DFT results

At the r²SCAN+rVV10 level, Ba₆PTe₂I₃ (space group C2/m, #12) shows a shortest Ba–P bond length of 3.18 Å, a shortest Ba–Te bond length of 3.41 Å and a shortest Ba–I bond length of 3.53 Å.
According to r2SCAN meta-GGA, CaGe₄O₉ (space group C2, #5) has an electron mass 5° off the c-axis of 0.34 m_0, a b-axis electron effective mass of 0.39 m_0 and an electron effective mass m* along a direction tilted 5° from the reciprocal axis a* of 0.40 m_0.
According to r2SCAN meta-GGA, Zr₄Hf₃P₈ (space group C2/m, #12) has an average Bader charge of Hf of 1.87 e, an average Bader charge of Zr of 1.80 e and an average Bader charge of P of -1.60 e.
According to r2SCAN meta-GGA, Mo₂ZrScC₃ (space group Cm, #8) has a reflectance at a wavelength of 450 nm of 46 %, a reflectance at a wavelength of 550 nm of 49 %, a reflectance at a wavelength of 633 nm of 51 % and a reflectance at a wavelength of 650 nm of 51 %.
At the r2SCAN meta-GGA level, Sr2Pt2Ge (space group Fdd2) shows an imaginary part of the dielectric constant due to interband transitions at 3 eV of 6.7 and an imaginary part of the dielectric constant due to interband transitions at 5 eV of 5.6.
According to r²SCAN+rVV10, Fe₂FrTe₃ (space group Cmcm, #63) has a hole effective mass along the c axis of 0.98 m_0, an effective hole mass parallel to a of 1.2 m_0 and a hole effective mass along the b axis of 1.9 m_0.
At the r2SCAN meta-GGA level, Al₂ZnSc (space group P4/mmm, #123) shows a mean imaginary part of the interband dielectric function from 800 to 2500 nm of 21.
At the r2SCAN meta-GGA level, CeMg2Si2-type Pd₂BaAs₂ shows a magnitude of the As quadrupole coupling constant of 89.7 MHz and a highest As NQR frequency of 44.8 MHz.
According to r2SCAN meta-GGA, Ga₃MnHf₄ (space group Pmm2, #25) has an average Bader charge of Hf of 1.30 e, an average Bader charge of Mn of -1.02 e and an average Bader charge of Ga of -1.39 e.
At the r²SCAN + spin-orbit coupling level, Pd₃Ca₂O₈ (space group R3̄m, #166) shows a VB spin splitting of 0.00 meV, a valence-band spin-splitting coefficient α of 0.00 eV Å, a SOC-induced conduction-band spin splitting of 0.00 meV and a spin-splitting parameter α of the conduction band of 0.00 eV Å.
According to r2SCAN meta-GGA, AlAgMg₂ (space group Pmmm, #47) has a L* of 94, an a* of -2, a b* coordinate in CIELAB colour space of 2 and a C* (CIELAB color) of 3.
At the r²SCAN+rVV10 level, K₂As₃ (space group Fmmm, #69) shows a n(K 3p) per atom summed over filled states of 6.0, an occupied K 3p band centre relative to the VBM of -14.84 eV, a n(As 4s) per atom summed over filled states of 1.7, an occupied As 4s band centre relative to the VBM of -10.88 eV, a n(As 4p) per atom summed over filled states of 3.7 and an occupied As 4p band centre relative to the VBM of -2.98 eV.